gas-phase reaction GeH3(nPr) → GeH4 + propene | transition-state theory on CCSD(T)//ωB97M-V (remark: not checked against measurements) | lg(k∞/s⁻¹) at T = 200 °C -23.9 | lg(k∞/s⁻¹) at T = 300 °C -17.4 | lg(k∞/s⁻¹) at T = 400 °C -12.8